First-principles data

HSE run on PbTlSeBr (P4/mmm) finished: calculated smallest direct gap = 0.45 eV
r²SCAN run on Al9Os3Th2 (Cmcm) finished: V/N = 17.3 Å^3/atom
HSE run on Pd2ZrTe2 (I-42d) finished: calculated bandgap = 0.63 eV
r²SCAN run on MgLa2O4 (Cmce) finished: net magnetization = 0.00 μB/atom
r2SCAN+U run on KCo4P3O12 (Pnnm) (remark: the magnetic order is undecided) finished: max. atomic moment = 2.61 Bohr magnetons, magnetization = 0.28 T, energy advantage of parallel spin alignment over the best alternative arrangement = -4 meV per magnetic atom
r2SCAN+rVV10 run on CuTeI (P21/c) finished: largest principal effective mass of holes = 3.71 mₑ, energy separation to the next band at the valence band maximum = 0.45 eV, closest approach in energy of the next band to the lowest conduction band in the vicinity of the CBM = 0.25 eV, smallest energy separation to the next band among states near the valence band maximum = 0.04 eV, average effective mass of the heavier carrier = 1.32 mₑ
r²SCAN run on rhombohedral silver bismuth diselenide finished: electron effective mass for density of states calculations = 0.237 mₑ, electron effective mass in the lightest direction = 0.14 mₑ, m*e along the heaviest axis = 0.71 mₑ, splitting between the lowest and next conduction bands at the conduction band minimum = 1.88 eV, hole DOS mass = 1.586 mₑ, lowest hole effective mass in any crystal direction = 0.273 mₑ
r²SCAN run on Ca2Pd (I4/mmm) finished: V/N = 28.4 Å^3/atom
r²SCAN run on ZrVGa (Cmcm) finished: V/N = 16.8 Å^3/atom
r²SCAN run on Hg2SeCl2 (I-4m2) finished: V/N = 29.1 Å^3/atom
r²SCAN run on HfBeF6 (C2/c) finished: ΔHf = -3.86 eV atom⁻¹
r²SCAN run on K2ThO3 (C2/c) finished: V/N = 18.6 Å^3/atom
r²SCAN run on NaCs4I3 (Pm-3m) finished: calculated bandgap = 0.93 eV
r2SCAN+rVV10 run on Sn3(PO4)F3 (R3) (remark: with a line 92% as strong at 262 cm⁻¹) finished: Raman shift of the strongest line from 120 to 400 cm⁻¹ = 381 1/cm
r2SCAN+rVV10 run on beryllium polyphosphate (P21/c) finished: ΔHf = -2.50 eV atom⁻¹
r2SCAN+rVV10 run on MnMg3Se4 (P-43m) finished: ΔHf = -1.30 eV atom⁻¹